When In6Al2N5As3 [Cm] is calculated with PET-OMat-S (machine-learned potential), the formation energy is -0.1 eV/atom.
We ran DFT-LDA on CdVO3 [Cmcm] (remark: doubtful: it includes the strain energy of another functional's geometry) and found that its formation energy is -2.1 eV/atom.
When TiNi4Pt [F-43m] is calculated with SCAN+rVV10, the formation energy is -0.4 eV/atom.
We ran SCAN on full-Heusler TiFe2Ge and found that its formation energy is -0.5 eV/atom.
We ran DFT (PBEsol) on Cd2MgBeS2Se2 [Pm] and found that its formation energy is -0.8 eV/atom.
We ran PBEsol+D3(BJ) on CsPbSbBr6 [P312] (remark: doubtful: it includes the strain energy of another functional's geometry) and found that its formation energy is -1.2 eV/atom.
We ran optB86b-vdW on InAl4PSb4 [I-4] and found that its formation energy is -0.2 eV/atom.
We ran HSE06 hybrid DFT on Zn4SeSPo2 [I-4] and found that its formation energy is -0.6 eV/atom.
We ran DFT (PBEsol) on RhCu2Al [P4mm] and found that its formation energy is -0.4 eV/atom.
When Pt5Mg [P4/mmm] is calculated with OFR2, the formation energy is -0.3 eV/atom.
We ran DFT-LDA on TaW5Li4 [Cmmm] and found that its formation energy is 0.5 eV/atom.
When Ta3NbRe2 [P4/mmm] is calculated with r2SCAN+rVV10, the formation energy is -0.4 eV/atom.